WC gives monoclinic Co$_{2}$FeNi$_{3}$ (space group C2/m, No. 12) (external pressure of 20 GPa) a density of states at the Fermi energy of 1.051 states/eV per atom, a spin polarisation of the electronic states near the Fermi level of -64.78 % and a maximum spin magnetic moment on a single atom of 2.521 μ_B.
PBE gives CuZnTlSb2 (space group Pmmm) (remark: doubtful) a density of states at the Fermi energy of 0.493 states/eV per atom.
PBE+rVV10L gives tetragonal CrFeInZn (space group P4mm, No. 99) (lattice parameters set to CrFeZnAl values) a density of states at the Fermi energy of 0.815 states/eV per atom, a mean carrier speed at the Fermi energy of 2.006 10⁵ m/s, a spin polarisation of the electronic states near the Fermi level of -52.72 % and a maximum spin magnetic moment on a single atom of 2.558 μ_B.
LDA gives cubic Fe$_{3}$NNi (space group Pm-3m, No. 221) (ε_[110] = -0.75%, uniaxial) a density of states at the Fermi energy of 1.381 states/eV per atom, a spin polarisation of the electronic states near the Fermi level of -43.71 % and a maximum spin magnetic moment on a single atom of 1.782 μ_B.
PBEsol gives rhombohedral COV$_{2}$ (space group R-3m, No. 166) ((0001)-plane biaxial strain: +1%) a density of states at the Fermi energy of 0.536 states/eV per atom, a mean carrier speed at the Fermi energy of 4.034 10⁵ m/s, a strain energy E$_{s}$ of 2.695 meV/atom and an average of the two in-plane principal stresses (tension taken as positive) of 4.954 GPa.
PBEsol gives tetragonal CNTi$_{2}$ (space group P4/mmm, No. 123) (+3% (001) biaxial strain, out-of-plane dimension fixed) a density of states at the Fermi energy of 0.342 states/eV per atom, a mean carrier speed at the Fermi energy of 5.727 10⁵ m/s, a strain energy E$_{s}$ of 35.27 meV/atom and an average of the two in-plane principal stresses (tension taken as positive) of 18.19 GPa.
PBE predicts that hexagonal Au$_{2}$BiGaNd$_{2}$ (space group P-6m2, No. 187) has a density of states at the Fermi energy of 7.919 states/eV per atom, a spin polarisation of the electronic states near the Fermi level of 95.00 % and a maximum spin magnetic moment on a single atom of 3.383 μ_B.
LDA gives rhombohedral ClZr (space group R-3m, No. 166) a density of states at the Fermi energy of 0.305 states/eV per atom and a mean carrier speed at the Fermi energy of 2.099 10⁵ m/s.